Calculated properties

compound & case & theory & remark & ⁴⁵Sc isotropic hfc constant [MHz] & anisotropic hyperfine constant b of ⁴⁵Sc (A∥ = a + 2b) [MHz] \\
\hline
wurtzite GaN & Mn-on-Ga substitution paired with a Sc-on-Ga substitution, charge +1, spin 3/2, about Cs symmetry, nucleus: Sc with 4 N at 2.04 to 2.12 Å, part of the defect, 3.16 Å from the atom with the most spin & DD-PBE0 on HSE06 geometries & transition-metal guests' couplings missed their lab check & 2.75 & 0.65 \\